amorphous Ga-Zn oxide (Ga:Zn = 2:1), O atom (bonded to 1 Ga and 3 Zn at 1.90 to 2.03 Å), defect-free, quenched sample 5 | DFT (r2SCAN) (remark: such values missed their lab check; a learned potential made the glass) | quadrupole coupling C_Q of ¹⁷O 1.29 MHz | field-gradient asymmetry η 0.31
amorphous InGaZnO_x (In/Ga/Zn molar ratio 1/4/1), O atom (bonded to 2 In and 1 Ga; 3.74 Å from the defect) at an O vacancy (charge +2; the missing O was bonded to 1 In and 2 Ga; nearest metals Ga at 2.1 Å, In at 2.1 Å, Ga at 2.6 Å, Ga at 3.0 Å and In at 3.5 Å) | HSE06 on r2SCAN geometries (remark: such values missed their lab check; a learned potential made the glass) | quadrupole coupling C_Q of ¹⁷O 3.63 MHz
amorphous In-Ga-Zn oxide (In:Ga:Zn = 3:1:2), O atom (bonded to 4 In; 2.36 Å from the defect) at interstitial H (charge +1; as a hydroxyl; nearest metals Ga at 2.3 Å, In at 2.7 Å, In at 2.7 Å, In at 2.9 Å and In at 2.9 Å) | DFT (r2SCAN) (remark: such values missed their lab check; a learned potential made the glass; includes a lasting rearrangement of the glass) | quadrupole coupling C_Q of ¹⁷O -2.91 MHz | field-gradient asymmetry η 0.59
amorphous gallium zinc oxide with an atomic Ga:Zn ratio of 1:1, O atom (bonded to 2 Ga and 2 Zn; 2.80 Å from the defect) at an O vacancy holding one H (charge -1; as H on metal; the missing O was bonded to 2 Ga and 2 Zn; nearest metals Ga at 1.7 Å, Zn at 2.1 Å, Ga at 2.3 Å, Zn at 2.4 Å and Zn at 2.8 Å) | DFT (r2SCAN) (remark: such values missed their lab check; a learned potential made the glass; it may ionize in a larger cell; metals trap two of the electrons) | quadrupole coupling C_Q of ¹⁷O 3.13 MHz | field-gradient asymmetry η 0.80